First-principles data

amorphous mixed oxide of indium, gallium and zinc in the atomic proportions 1:2:1, O atom (bonded to 1 In, 2 Ga and 1 Zn; 2.85 Å from the defect) at an O vacancy holding one H (charge +1; as H on metal; the missing O was bonded to 1 In, 1 Ga and 1 Zn; nearest metals Zn at 2.0 Å, Ga at 2.0 Å, In at 2.9 Å, Ga at 3.1 Å and Ga at 3.2 Å)
functional: r²SCAN
remark: not checked against measurements; a learned potential made the glass; without the cell's charged background, about 0.2 eV higher per unit of positive charge; with the core hole its sign may differ
initial-state O 1s core-level binding energy shift relative to the O average in the defect-free film: 0.44 eV
defect-induced initial-state shift in the O 1s binding energy of the same atom: 0.16 eV

amorphous mixed oxide of indium, gallium and zinc in the atomic proportions 3:2:1, O atom (bonded to 3 In and 1 Zn; to 3 In without the defect; 2.27 Å from the defect) at interstitial H (charge -1; as a hydroxyl; nearest metals Zn at 2.4 Å, Zn at 2.6 Å, Ga at 2.7 Å, In at 2.7 Å and In at 3.0 Å)
functional: r²SCAN
remark: not checked against measurements; a learned potential made the glass; metals trap two of the electrons, and in HSE06 such forms are almost never as stable as charge +1; includes a lasting rearrangement of the glass; without the cell's charged background, about 0.2 eV higher per unit of positive charge; with the core hole its sign may differ
initial-state O 1s core-level binding energy shift relative to the O average in the defect-free film: 0.07 eV
defect-induced initial-state shift in the O 1s binding energy of the same atom: 0.16 eV

amorphous ternary oxide containing gallium and zinc in a mole ratio of 5 to 1, O atom (bonded to 3 Ga; 2.80 Å from the defect) at interstitial H (charge -1; as H on metal; nearest metals Ga at 1.6 Å, Zn at 1.9 Å, Ga at 3.0 Å, Ga at 3.2 Å and Ga at 3.2 Å)
functional: r²SCAN
remark: not checked against measurements; a learned potential made the glass; usually not the lowest form at this charge; without the cell's charged background, about 0.2 eV higher per unit of positive charge; with the core hole its sign may differ
initial-state O 1s core-level binding energy shift relative to the O average in the defect-free film: 0.38 eV
defect-induced initial-state shift in the O 1s binding energy of the same atom: 0.00 eV

amorphous mixed oxide of indium, gallium and zinc in the atomic proportions 3:1:2, O atom (bonded to 2 In, 1 Ga and 1 Zn; 3.16 Å from the defect) at an O vacancy with one H 2.0 Å away (charge -1; as H on metal; the missing O was bonded to 3 In; the metals nearest to the vacant site are In at 1.7 Å, In at 1.7 Å, In at 2.2 Å, Ga at 3.6 Å and Ga at 3.6 Å)
functional: r²SCAN
remark: not checked against measurements; a learned potential made the glass; metals trap two of the electrons, and in HSE06 such forms are almost never as stable as charge +1; without the cell's charged background, about 0.2 eV higher per unit of positive charge; with the core hole its sign may differ
initial-state O 1s core-level binding energy shift relative to the O average in the defect-free film: -0.10 eV
defect-induced initial-state shift in the O 1s binding energy of the same atom: -0.21 eV

amorphous mixed oxide of indium, gallium and zinc in the atomic proportions 2:3:1, O atom (bonded to 1 In, 2 Ga and 1 Zn; 2.84 Å from the defect) at interstitial H (charge +1; as a hydroxyl; nearest metals Zn at 2.3 Å, Zn at 2.4 Å, Ga at 2.4 Å, Ga at 2.5 Å and In at 3.0 Å)
functional: r²SCAN
remark: not checked against measurements; a learned potential made the glass; without the cell's charged background, about 0.2 eV higher per unit of positive charge; with the core hole its sign may differ
initial-state O 1s core-level binding energy shift relative to the O average in the defect-free film: 0.67 eV
defect-induced initial-state shift in the O 1s binding energy of the same atom: 0.10 eV

amorphous Ga2O3, O atom (bonded to 3 Ga; 2.39 Å from the defect) at an O vacancy with one H 2.5 Å away (charge -1; as H on metal; the missing O was bonded to 3 Ga; the metals nearest to the vacant site are Ga at 1.1 Å, Ga at 1.6 Å, Ga at 2.5 Å, Ga at 3.1 Å and Ga at 3.4 Å)
functional: r²SCAN
remark: not checked against measurements; a learned potential made the glass; metals trap two of the electrons; without the cell's charged background, about 0.2 eV higher per unit of positive charge; with the core hole its sign may differ
initial-state O 1s core-level binding energy shift relative to the O average in the defect-free film: 0.07 eV
defect-induced initial-state shift in the O 1s binding energy of the same atom: 0.20 eV

amorphous ternary oxide containing indium and gallium in a mole ratio of 1 to 2, O atom (bonded to 1 In and 2 Ga; 2.91 Å from the defect) at an O vacancy (charge 0; the missing O was bonded to 1 In and 3 Ga; nearest metals Ga at 1.6 Å, Ga at 1.7 Å, Ga at 2.3 Å, In at 2.7 Å and Ga at 3.2 Å)
functional: r²SCAN
remark: not checked against measurements; a learned potential made the glass; with the core hole its sign may differ
initial-state O 1s core-level binding energy shift relative to the O average in the defect-free film: -0.40 eV
defect-induced initial-state shift in the O 1s binding energy of the same atom: -0.16 eV

low-density amorphous InGaZnO₄ (4.75 g/cm³), O atom (neighbours In at 2.08 Å (which has 4 O), In at 2.09 Å (5 O), In at 2.13 Å (3 O); 2.43 Å from the defect) at an O vacancy (charge 0; the missing O was bonded to 2 In and 1 Ga; nearest metals In at 1.5 Å, Ga at 1.7 Å, Zn at 2.5 Å, In at 2.7 Å and Ga at 3.0 Å)
functional: r²SCAN
remark: not checked against measurements; a learned potential made the glass; includes a lasting rearrangement of the glass; with the core hole its sign may differ
initial-state O 1s core-level binding energy shift relative to the O average in the defect-free film: 0.21 eV
defect-induced initial-state shift in the O 1s binding energy of the same atom: 0.42 eV

amorphous ternary oxide containing gallium and zinc in a mole ratio of 2 to 1, O atom (bonded to 2 Ga and 1 Zn; 3.85 Å from the defect) at an O vacancy (charge +2; the missing O was bonded to 2 Ga and 1 Zn; nearest metals Ga at 1.9 Å, Ga at 2.2 Å, Zn at 2.5 Å, Ga at 3.4 Å and Ga at 3.5 Å)
functional: r²SCAN
remark: not checked against measurements; a learned potential made the glass; without the cell's charged background, about 0.2 eV higher per unit of positive charge; with the core hole its sign may differ
initial-state O 1s core-level binding energy shift relative to the O average in the defect-free film: 0.05 eV
defect-induced initial-state shift in the O 1s binding energy of the same atom: 0.03 eV

amorphous Ga-Zn oxide (Ga:Zn = 1:2), O atom (bonded to 1 Ga and 3 Zn; 3.78 Å from the defect) at an O vacancy holding two H (charge +2; as one H on metal and a hydroxyl; the missing O was bonded to 2 Ga and 1 Zn; nearest metals Ga at 1.9 Å, Ga at 1.9 Å, Ga at 2.9 Å, Zn at 3.0 Å and Zn at 3.3 Å)
functional: r²SCAN
remark: not checked against measurements; a learned potential made the glass; without the cell's charged background, about 0.2 eV higher per unit of positive charge; with the core hole its sign may differ
initial-state O 1s core-level binding energy shift relative to the O average in the defect-free film: 0.19 eV
defect-induced initial-state shift in the O 1s binding energy of the same atom: -0.24 eV

amorphous In-Ga-Zn oxide (In:Ga:Zn = 1:4:1), O atom (bonded to 3 Ga; 2.62 Å from the defect) at interstitial H (charge +1; as a hydroxyl; nearest metals Ga at 2.4 Å, Ga at 2.4 Å, Ga at 2.7 Å, In at 3.1 Å and Ga at 3.1 Å)
functional: r²SCAN
remark: not checked against measurements; a learned potential made the glass; without the cell's charged background, about 0.2 eV higher per unit of positive charge; with the core hole its sign may differ
initial-state O 1s core-level binding energy shift relative to the O average in the defect-free film: 0.46 eV
defect-induced initial-state shift in the O 1s binding energy of the same atom: 0.17 eV

amorphous ternary oxide containing indium and zinc in a mole ratio of 5 to 1, O atom (bonded to 4 In; to 3 In without the defect; 3.19 Å from the defect) at an O vacancy holding two H (charge 0; as two H on metals; the missing O was bonded to 3 In; nearest metals In at 1.8 Å, In at 2.3 Å, In at 2.4 Å, In at 3.1 Å and In at 3.3 Å)
functional: r²SCAN
remark: not checked against measurements; a learned potential made the glass; with the core hole its sign may differ
initial-state O 1s core-level binding energy shift relative to the O average in the defect-free film: -0.03 eV
defect-induced initial-state shift in the O 1s binding energy of the same atom: 0.28 eV

amorphous ternary oxide containing indium and zinc in a mole ratio of 1 to 1, O vacancy (charge +2)
functional: r²SCAN
remark: not checked against measurements; a learned potential made the glass; without the cell's charged background, about 0.2 eV higher per unit of positive charge; with the core hole its sign may differ; some sites aren't minima in HSE06; some sites include a lasting rearrangement of the glass
ΔBE(O 1s) (initial state, with defect minus without for the same atoms, mean over O at r ≤ 4 Å from the defect, 32-site average): 0.14 eV
initial-state ΔEB(O 1s) (mean for the defect's O neighbors within 4 Å, referenced to the same atoms in the defect-free cell, lowest of 32 sites): -0.25 eV
initial-state O 1s BE shift (avg. over O within 4 Å of the defect vs. same atoms without it, max. of 32 sites): 0.42 eV

amorphous ternary oxide containing indium and gallium in a mole ratio of 1 to 5, O atom (neighbours Ga at 1.93 Å (which has 5 O), Ga at 1.95 Å (5 O), In at 2.08 Å (5 O), Ga at 2.29 Å (5 O); 2.43 Å from the defect) at interstitial H (charge -1; as H on metal; nearest metals Ga at 1.5 Å, In at 2.2 Å, Ga at 2.7 Å, Ga at 3.1 Å and Ga at 3.2 Å)
functional: r²SCAN
remark: not checked against measurements; a learned potential made the glass; usually not the lowest form at this charge; without the cell's charged background, about 0.2 eV higher per unit of positive charge; with the core hole its sign may differ
initial-state O 1s core-level binding energy shift relative to the O average in the defect-free film: -0.43 eV
defect-induced initial-state shift in the O 1s binding energy of the same atom: -0.74 eV

amorphous mixed oxide of indium, gallium and zinc in the atomic proportions 2:1:1, O atom (bonded to 2 Ga and 1 Zn; to 1 In, 2 Ga and 1 Zn without the defect; 1.63 Å from the defect) at an O vacancy (charge +2; the missing O was bonded to 2 Ga and 1 Zn; nearest metals Ga at 1.8 Å, Zn at 1.9 Å, Ga at 2.7 Å, Ga at 2.7 Å and Ga at 3.4 Å)
functional: r²SCAN
remark: not checked against measurements; a learned potential made the glass; without the cell's charged background, about 0.2 eV higher per unit of positive charge; with the core hole its sign may differ
initial-state O 1s core-level binding energy shift relative to the O average in the defect-free film: 0.14 eV
defect-induced initial-state shift in the O 1s binding energy of the same atom: -0.22 eV

amorphous ternary oxide containing indium and gallium in a mole ratio of 1 to 1, O atom (bonded to 1 In and 2 Ga; 3.01 Å from the defect) at an O vacancy with one H 4.3 Å away (charge -1; as H on metal; the missing O was bonded to 1 In and 2 Ga; the metals nearest to the vacant site are Ga at 1.6 Å, Ga at 1.7 Å, In at 1.8 Å, Ga at 2.7 Å and Ga at 4.2 Å)
functional: r²SCAN
remark: not checked against measurements; a learned potential made the glass; metals trap two of the electrons, and in HSE06 such forms are almost never as stable as charge +1; without the cell's charged background, about 0.2 eV higher per unit of positive charge; with the core hole its sign may differ
initial-state O 1s core-level binding energy shift relative to the O average in the defect-free film: -0.22 eV
defect-induced initial-state shift in the O 1s binding energy of the same atom: -0.06 eV